compound  case  method  remark  charge-state +2 relaxation volume, Fermi level pinned to the valence band edge [Å^3]  relaxation volume ΔV_rel of the +2 charge state, Fermi energy at the conduction band edge [Å^3]
alpha-Al2O3  F_O-C_O pair, most stable configuration of each charge state  hybrid DFT (HSE06)  the pair may not be bound; not checked against measurements  8.1  24.6